First-principles data

amorphous SiO2 with 4.1×10¹⁴ OH/cm², reaction O-H* + HfCl4 → O-HfCl3* + HCl at a full inhibitor layer of bis(dimethylamino)dimethylsilane (bound by SiMe2(NMe2)2 + H* → SiC4H12N* + C2H7N; 2.1 per nm²), less one molecule per cell,, in-plane cell area 1.45 nm²
functional: optB88-vdW//r2SCAN+rVV10
remark: not checked against measurements; an unconfirmed saddle; one patch of a glass that a learned potential made; the reference layer relaxed to a lower form; the slab has a lower form
energy of the transition state with respect to the separated reactants: -0.46 eV
energy barrier with respect to the adsorbed state: 0.61 eV
change in transition-state energy due to the inhibitor (inhibited − uninhibited, most favorable site on each): 0.23 eV

AlN(0001) with adsorbed H, reaction GaCH3(g) → GaCH3* (adsorption of a growth species), 3/4 ML H, 1.00 nm² supercell
functional: rev-vdW-DF2//r2SCAN+rVV10
remark: not checked against measurements
adsorbate binding energy E_b (negative if bound): -2.53 eV

reaction Mo((CH3)3CN)2(N(CH3)2)2* → Mo((CH3)3CN)(N(CH3)2)2* + (CH3)3CN* on Mo(111)
functional: optB88-vdW//rev-vdW-DF2
remark: this method puts whole depositions too far uphill
energy of reaction with all species adsorbed separately: -1.74 eV

the gas-phase reaction In(CH2tBu)Cl2 → InCl2 + CH2tBu
functional: PBE0-D3(BJ)
d_reactant(In-C), leaving ligand: 2.145 Å
sum of Wiberg-Mayer bond orders to the leaving ligand: 0.86
relaxed force constant (1/compliance constant) of the scissile bond: 188 N/m
sum of Bader atomic charges over the leaving ligand in the reactant: -0.22 e
bond snapping energy (electronic, unrelaxed fragments): 287 kJ/mol

gas-phase DEA channel Pt(CO)3(PH3) + e⁻ → Pt(CO)2(PH3)⁻ + CO
functional: PBE0-D3(BJ)//ωB97X-D3(BJ)
remark: not checked against measurements
0 K thermochemical limit for the reaction: -0.01 eV

m-hafnium dioxide, interstitial titanium atom (Ti_i), total magnetic moment 1 μB for q = +1 and 0 μB for q = 0
functional: DD-r2SCAN
remark: the spin is unsure
ΔQ (+1/0): 3.00 amu^½ Å
peak atomic displacement for the +1/0 charge-state pair: 0.19 Å

gallium monoarsenide (F-43m), C_As at the As core of the 30° Shockley partial dislocation, Burgers vector 1/6⟨112⟩, line along ⟨110⟩, glide plane (111), core structure: glide set, with its core atoms paired along the line, one defect per 16.0 Å of line
functional: DFT-r2SCAN
remark: this method missed its lab check in Si; includes the potential of a charged line, which depends on the cell
E_b to the dislocation (E_b > 0 attractive), E_F − E_VBM = 0.1 eV: 0.54 eV
E_b to the dislocation (E_b > 0 attractive), E_F − E_VBM = 0.65 eV: 0.54 eV

YRe4Si2 (P4_2/mnm)
functional: DFT-r2SCAN
lattice constant a: 7.360 Å
unit cell dimension c: 4.124 Å

dissociation of adsorbed CH3CH2CH2 into CH3CHCH2* and H* on Si-terminated NiSi2(111)
functional: harmonic transition-state theory on r2SCAN+rVV10//rev-vdW-DF2
remark: the same calculation in rev-vdW-DF2 missed its lab check on barriers
log10(k_f/s⁻¹) at 200 °C: -3.2
log10(k_f/s⁻¹) at 300 °C: -0.4
log10(k_f/s⁻¹) at 400 °C: 1.6
log10 k_b (s⁻¹ per site, unit coverages) at 300 °C: 4.0

Ir(MeCp)(chd) adsorbed on Ir(111) precovered with 7.4 O per nm², 1.61 nm² cell, chd: 1,3-cyclohexadiene
functional: optB88-vdW//rev-vdW-DF2
remark: the same calculation in rev-vdW-DF2 missed its lab check on clean surfaces; an adsorbed state may be short-lived
adsorption energy ΔE_ads (exothermic negative): -1.24 eV
adsorption energy relative to that on the clean surface (positive = destabilized): 0.02 eV

reaction 5/2 [Al(CH3)2Cl]2(g) + 1/2 [RhCl3]2(g) + 3 H2(g) → RhAl(s) + 4 Al(CH3)Cl2(g) + 6 CH4(g)
functional: RPBE//rev-vdW-DF2
remark: this method missed its lab check, putting depositions too far uphill
electronic energy of reaction: -8.32 eV
reaction free energy ΔG(T = 200 °C, p_i = 1 bar for each gas): -10.53 eV
reaction free energy ΔG(T = 300 °C, p_i = 1 bar for each gas): -11.05 eV
reaction free energy ΔG(T = 400 °C, p_i = 1 bar for each gas): -11.54 eV

the gas-phase dissociative ionization e⁻ + AsCl2(NHMe) → AsCl(NHMe) + Cl⁺ + 2 e⁻
functional: r2SCAN-D4//ωB97X-D3(BJ)
remark: not checked against measurements
0 K thermochemical limit for the reaction: 16.36 eV

free-standing TiO2 in the rutile structure (P42/mnm, (110) slab, thickness = 4 cation layers), 2×1 cell of area 38 Å², 2 O added to each side in a peroxo configuration
functional: r2SCAN+rVV10
remark: not checked against measurements
σ_surf along the 5.90 Å cell vector (tension-positive convention): -0.68 N/m
surface stress f_⊥ (perpendicular to the 5.90 Å cell edge, positive for tension): -0.04 N/m
absolute shear surface stress along the 5.90 Å lattice vector: 1.04 N/m

reaction Ti(N(CH3)2)Cl2* → Ti(N(CH3)2)Cl* + Cl* on N/Ti-terminated TiN(100)
functional: r2SCAN+rVV10//rev-vdW-DF2
remark: this method puts whole depositions too far uphill
energy of reaction with all species adsorbed separately: 0.62 eV

PH3 adsorbed on Ru(0001), with a quarter layer of O in hcp hollows (2×2), coverage 0.99 per nm², reacted: split into PH2 (on Ru) and H (on Ru), 1 P-H bond opened
functional: r2SCAN+rVV10
remark: not checked against measurements; other products may be lower
reactive adsorption energy E_ads vs. gas-phase adsorbate (more negative = stronger binding): -2.10 eV

an O vacancy holding one H in amorphous Ga-Zn oxide (Ga:Zn = 1:2), 21 sampled sites that can trap electrons, Fermi level at the conduction band minimum
functional: HISS
remark: a learned potential made the glass; not checked against measurements
fraction of sites with stable charge state +1: 62 %
fraction of sites with stable charge state -1: 38 %

gaseous WF5(SMe), name: pentafluoro(methanethiolato)tungsten
functional: ωB97M-V//ωB97X-D3(BJ)
proportion of S 3p character in the vertically ionised molecular orbital: 72 %
proportion of W 5d character in the vertically ionised molecular orbital: 11 %
proportion of F 2p character in the vertically ionised molecular orbital: 9 %
proportion of H 1s character in the vertically ionised molecular orbital: 5 %
rms radius of the orbital vacated by ionization without geometry relaxation: 1.6 Å

gas-phase dissociative electron attachment e⁻ + MoCl3(NEtMe) → MoCl3⁻ + NEtMe
functional: PBE0-D3(BJ)//ωB97X-D3(BJ)
remark: not checked against measurements
0 K thermochemical limit for the reaction: 0.44 eV

heavily As-doped Si3Ge (P-4m2) with 3.12% substitution on the Ge sublattice (3.8×10²⁰ cm⁻³), ordered alloy, periodically repeated neutral dopants, lattice constants fixed at the undoped r2SCAN values, no SOC
functional: TASK on r2SCAN geometries
remark: not checked against measurements
number of free electrons donated by each dopant atom: 1

MoF5 adsorbed on the (110) facet of Mo5Si3 with Si as the terminating layer
functional: detailed balance with unit sticking on r2SCAN+rVV10//rev-vdW-DF2
remark: the same calculation in rev-vdW-DF2 missed its lab check on binding energies; some starts fell apart, so it may be short-lived
log10 k_des (s⁻¹) at 200 °C: -10.6
log10 k_des (s⁻¹) at 300 °C: -5.5
log10 k_des (s⁻¹) at 400 °C: -1.9

2H-WS2 (P63/mmc), Ge on S's site
functional: DFT-HSE06
full width at half maximum of the emission band at 300 K for hole capture at charge -2: 0.19 eV

gaseous SnCp2, name: bis(cyclopentadienyl)tin
functional: ωB97M-V//ωB97X-D3(BJ)
change in cation energy upon geometry optimization from the neutral structure (cation rearranges): -0.66 eV

Si(100)-(2×1) passivated with one H per dimer atom (two per dimer), etch step (*Si)SiF3 → *SiF + SiF2(g) (SiF2 leaving; once the site has reacted with 2 HF), 1.18 nm² slab cell
functional: ωB97M-V//r2SCAN+rVV10 with a CCSD(T) cluster correction
remark: not checked against measurements
reaction energy with the products still adsorbed: 1.76 eV

the gas-phase reaction AsMe2(SiH3) → AsMe2 + SiH3
functional: CCSD(T)//PBE0-D3(BJ)
enthalpy of bond dissociation at 298 K: 263.3 kJ/mol